r2SCAN+rVV10 predicts that monoclinic Hg2In3S12ScSn2 in C2/m has a density of 5.00 g/cm³, an energy above competing phases of 31 meV/atom and a cohesive energy of 3.63 eV/atom.
r2SCAN predicts that HfNbGe in P63/mmc has a volume of 18 Å³/atom.